First-principles data

hybrid DFT (HSE06) predicts that Ti2ON2 (P1) has a calculated minimum direct band gap of 2.10 eV and a calculated band-gap energy (incl. SOC) of 2.10 eV.
DFT (r2SCAN) gives UPS (P4/nmm) an absorptive part ε2 of the interband dielectric function averaged from 800 to 2500 nm of 20.